First-principles data

B2GP-PLYP-D3(BJ)//ωB97X-D3(BJ) predicts that the gas-phase electron-impact dissociative ionization e + RuH2 → RuH⁺ + H + 2e (remark: not checked against measurements; a ground state's spin is unsure) has a thermochemical threshold at 0 K of 10.72 eV.